DFT results

Task: estimate the TASK result for S_O near the amorphous HfO₂/MoS₂ monolayer heterointerface (6.0 Å deep in the a-HfO₂ layer measured from interface 1, bonded to 3 Hf) (remark: one site in one model; the same calculation in HSE06 missed its lab check).
Answer: transition level above valence band of monolayer MoS2 (+2/0) 0.72 eV

Q: What does TASK give for the H interstitial near the amorphous Al₂O₃/monolayer MoS₂ interface (site in a-Al₂O₃ at 2.4 Å from interface no. 1, bound to 1 O in the +1 state and to 1 H in the -1 state) (remark: one site in one model; one charge is only metastable; the defect moves or rebonds away from this site; its depth differs with its charge; the same calculation in HSE06 missed its lab check)?
A: The transition level above valence band of monolayer MoS2 (+1/-1) is 2.52 eV.

Q: What does r²SCAN+rVV10 give for the H-decorated V_S near the interface between amorphous SiO₂ and monolayer MoS₂ (within 1L MoS₂, 1.5 Å away from interface no. 1) (remark: one site in one model; one charge is only metastable; the same calculation in HSE06 missed its lab check)?
A: The transition level above valence band of monolayer MoS2 (-1/-2) is 2.18 eV.